First-principles data

mTASK gives rhombohedral Ba1 Pb1 S1 Se1 [R3m, No. 160] (remark: doubtful) a hole mass (harmonic mean over directions) of 0.420 m_e.